Computed values

According to HSE06 on r2SCAN geometries, an In atom (bonded to 6 O; to 5 O without the defect; 2.73 Å from the defect) at interstitial H (charge -1; as a hydroxyl; nearest metals Ga at 2.6 Å, In at 2.7 Å, In at 2.7 Å, In at 2.9 Å and Zn at 3.0 Å) in amorphous InGaZnO4 of low density (5.24 g/cm³) (remark: such values missed their lab check, which had only other elements; a learned potential made the glass; metals trap two of the electrons, and in HSE06 such forms are almost never as stable as charge +1; includes a lasting rearrangement of the glass; the sign means little, as η is near 1) has a quadrupole coupling C_Q of ¹¹⁵In of 178 MHz.
According to HSE06 on r2SCAN geometries, an In atom (bonded to 6 O; 3.42 Å from the defect) at interstitial H (charge -1; as H on metal; nearest metals In at 1.7 Å, In at 2.1 Å, In at 3.1 Å, Ga at 3.2 Å and Ga at 3.4 Å) in amorphous In-Ga-Zn oxide (In:Ga:Zn = 4:1:1) (remark: such values missed their lab check, which had only other elements; a learned potential made the glass; usually not the lowest form at this charge) has a quadrupole coupling C_Q of ¹¹⁵In of -114 MHz.
At the r²SCAN level, an In atom (bonded to 6 O; 2.73 Å from the defect) at interstitial H (charge -1; as H on metal; nearest metals In at 1.8 Å, In at 2.7 Å, In at 2.7 Å, In at 3.1 Å and In at 3.1 Å) in amorphous oxide with a metal composition of In:Ga:Zn = 10:1:1 (remark: such values missed their lab check, which had only other elements; a learned potential made the glass; usually not the lowest form at this charge) shows a quadrupole coupling C_Q of ¹¹⁵In of 161 MHz and a field-gradient asymmetry η of 0.85.
At the HSE06 on r2SCAN geometries level, an In atom (bonded to 5 O; 3.66 Å from the defect) at an O vacancy (charge +2; the missing O was bonded to 2 In and 2 Zn; nearest metals In at 2.5 Å, Zn at 2.6 Å, Zn at 2.6 Å, Zn at 2.6 Å and In at 2.7 Å) in amorphous oxide with a metal composition of In:Ga:Zn = 5:1:6 (remark: such values missed their lab check, which had only other elements; a learned potential made the glass) shows a quadrupole coupling C_Q of ¹¹⁵In of 159 MHz.
According to HSE06 on r2SCAN geometries, an In atom (bonded to 5 O; to 6 O without the defect; 2.31 Å from the defect) at an O vacancy holding one H (charge +1; as H on metal; the missing O was bonded to 4 In; nearest metals In at 2.1 Å, In at 2.2 Å, In at 2.3 Å, In at 3.0 Å and Ga at 3.3 Å) in amorphous indium gallium oxide with an atomic In:Ga ratio of 3:1 (remark: such values missed their lab check, which had only other elements; a learned potential made the glass; the sign means little, as η is near 1) has a quadrupole coupling C_Q of ¹¹⁵In of 136 MHz.
At the HSE06 on r2SCAN geometries level, an In atom (bonded to 6 O; 3.94 Å from the defect) at an O vacancy holding one H (charge +1; as H on metal; the missing O was bonded to 1 In and 3 Zn; nearest metals Zn at 1.7 Å, In at 2.2 Å, Zn at 2.4 Å, Zn at 2.5 Å and In at 3.3 Å) in amorphous indium zinc oxide with an atomic In:Zn ratio of 1:1 (remark: such values missed their lab check, which had only other elements; a learned potential made the glass; the sign means little, as η is near 1) shows a quadrupole coupling C_Q of ¹¹⁵In of -124 MHz.
At the r²SCAN level, an In atom (bonded to 5 O; 2.88 Å from the defect) at interstitial H (charge -1; as a hydroxyl; nearest metals In at 2.6 Å, In at 2.6 Å, In at 2.8 Å, In at 2.9 Å and In at 3.0 Å) in amorphous In2O3 (a-In2O3) (remark: such values missed their lab check, which had only other elements; a learned potential made the glass; it may ionize in a larger cell; metals trap two of the electrons, and in HSE06 such forms are almost never as stable as charge +1; includes a lasting rearrangement of the glass) shows a quadrupole coupling C_Q of ¹¹⁵In of -342 MHz and a field-gradient asymmetry η of 0.68.
According to r²SCAN, an In atom (bonded to 5 O and 1 H; to 5 O without the defect; 1.88 Å from the defect) at interstitial H (charge -1; as H on metal; nearest metals Zn at 1.7 Å, In at 1.9 Å, Zn at 2.3 Å, In at 2.7 Å and In at 3.3 Å) in amorphous oxide with a metal composition of In:Ga:Zn = 3:1:1 (remark: such values missed their lab check, which had only other elements; a learned potential made the glass; usually not the lowest form at this charge; includes a lasting rearrangement of the glass) has a quadrupole coupling C_Q of ¹¹⁵In of 118 MHz and a field-gradient asymmetry η of 0.86.
At the r²SCAN level, an In atom (bonded to 6 O; to 5 O without the defect; 3.96 Å from the defect) at an O vacancy (charge 0; the missing O was bonded to 1 In, 1 Ga and 2 Zn; nearest metals In at 1.4 Å, Zn at 1.8 Å, Zn at 2.6 Å, Ga at 3.0 Å and Ga at 3.6 Å) in amorphous In-Ga-Zn oxide (In:Ga:Zn = 3:1:2) (remark: such values missed their lab check, which had only other elements; a learned potential made the glass) shows a quadrupole coupling C_Q of ¹¹⁵In of 139 MHz and a field-gradient asymmetry η of 0.51.
At the r²SCAN level, an In atom (bonded to 4 O; to 5 O without the defect; 2.70 Å from the defect) at an O vacancy (charge 0; the missing O was bonded to 3 In and 1 Zn; nearest metals In at 1.7 Å, In at 2.1 Å, Zn at 2.4 Å, In at 2.7 Å and Zn at 3.1 Å) in amorphous oxide with a metal composition of In:Ga:Zn = 4:2:3 (remark: such values missed their lab check, which had only other elements; a learned potential made the glass; it may ionize in a larger cell; the sign means little, as η is near 1) shows a quadrupole coupling C_Q of ¹¹⁵In of -80 MHz and a field-gradient asymmetry η of 0.91.
At the HSE06 on r2SCAN geometries level, an In atom (bonded to 5 O; 2.71 Å from the defect) at interstitial H (charge -1; as H on metal; nearest metals Ga at 1.6 Å, Zn at 2.1 Å, In at 2.7 Å, Zn at 3.2 Å and Ga at 3.3 Å) in amorphous oxide with a metal composition of In:Ga:Zn = 1:3:6 (remark: such values missed their lab check, which had only other elements; a learned potential made the glass; usually not the lowest form at this charge; includes a lasting rearrangement of the glass) shows a quadrupole coupling C_Q of ¹¹⁵In of -263 MHz.
At the r²SCAN level, an In atom (bonded to 6 O at 2.08 to 2.47 Å) in amorphous oxide with a metal composition of In:Ga:Zn = 2:1:1 (quenched sample no. 3, free of defects) (remark: such values missed their lab check, which had only other elements; a learned potential made the glass; the sign means little, as η is near 1) shows a quadrupole coupling C_Q of ¹¹⁵In of -223 MHz and a field-gradient asymmetry η of 0.93.
According to LAK on r2SCAN geometries, an In atom (bonded to 5 O and 1 H; to 6 O without the defect; 1.99 Å from the defect) at interstitial H (charge -1; as H on metal; nearest metals In at 1.9 Å, In at 2.0 Å, In at 2.4 Å, Ga at 2.7 Å and Ga at 3.2 Å) in amorphous indium gallium oxide with an atomic In:Ga ratio of 2:1 (remark: such values missed their lab check, which had only other elements; a learned potential made the glass; usually not the lowest form at this charge) has a quadrupole coupling C_Q of ¹¹⁵In of 207 MHz.
According to LAK on r2SCAN geometries, an In atom (with a share of the trapped electrons; neighbours O at 2.10, 2.11, 2.13 and 2.25 Å; nearest metal Zn at 2.63 Å; 2.04 Å from the defect) at an O vacancy holding one H (charge -1; as H on metal; the missing O was bonded to 1 In and 3 Zn; nearest metals Zn at 1.6 Å, Zn at 1.8 Å, In at 2.0 Å, Zn at 2.1 Å and Zn at 3.5 Å) in amorphous oxide with a metal composition of In:Ga:Zn = 1:1:4 (remark: such values missed their lab check, which had only other elements; a learned potential made the glass; it may ionize in a larger cell; metals trap two of the electrons, and in HSE06 such forms are almost never as stable as charge +1) has a quadrupole coupling C_Q of ¹¹⁵In of -136 MHz and a field-gradient asymmetry η of 0.75.
At the HSE06 on r2SCAN geometries level, an In atom (bonded to 4 O at 2.07 to 2.09 Å) in amorphous indium zinc oxide with an atomic In:Zn ratio of 1:3 (quenched sample no. 1, free of defects) (remark: such values missed their lab check, which had only other elements; a learned potential made the glass; the sign means little, as η is near 1) shows a quadrupole coupling C_Q of ¹¹⁵In of 149 MHz.